First-principles data

When a Zn atom (bonded to 4 O; 2.67 Å from the defect) at an O vacancy (charge +2; the missing O was bonded to 2 In and 1 Zn; nearest metals Zn at 2.0 Å, In at 2.1 Å, In at 2.3 Å, Zn at 2.7 Å and Zn at 3.1 Å) in InGaZnO₄ in the amorphous phase is calculated with HSE06 on r2SCAN geometries (remark: such values missed their lab check; a learned potential made the glass), the quadrupole coupling C_Q of ⁶⁷Zn is 21.6 MHz.